DFT results

Ga_Hf point defect close to the interface of amorphous HfO2 on amorphous InGa3Zn2O8, 1.5 Å into the amorphous HfO2 from interface 2, at a site bonded to 6 O, Fermi level at the VBM of amorphous InGa3Zn2O8, against α-Ga and hcp Hf by r2SCAN (remark: one site in one model; not checked against measurements) -> formation energy (charge +1) 6.71 eV, formation energy (charge -1) 7.42 eV